First-principles data

Task: estimate the DFT (r2SCAN) result for MnW2B2 (Immm).
Answer: unscreened Drude ħω_p 5.03 eV, smallest principal Drude plasma energy ħω_p 4.77 eV, solar absorptance of an opaque sample 41 %, daylight transmission at 10 nm thickness 20 %, width of the photon-energy range with hyperbolic dispersion 0.00 eV and average interband contribution to Im(ε) in the 800–2500 nm range 35

Task: estimate the DFT (r2SCAN) result for CaMg6Zn6 (Immm).
Answer: unscreened Drude ħω_p 5.73 eV, smallest principal Drude plasma energy ħω_p 5.49 eV, lowest plasmon energy ħω_pl 11.62 eV, −ε_1/ε_2 at 633 nm 1.2, solar absorptance of an opaque sample 20 % and daylight transmission at 10 nm thickness 18 %